Computed values

Sn6C5Ge (P3m1) | r2SCAN meta-GGA (remark: doubtful: it includes the strain energy of another functional's geometry) | formation energy from the elements 0.73 eV atom⁻¹
ordered GeS1.5Se0.5 (P3m1) | GGA-PBE (remark: doubtful: it includes the strain energy of another functional's geometry) | formation energy from the elements -0.15 eV atom⁻¹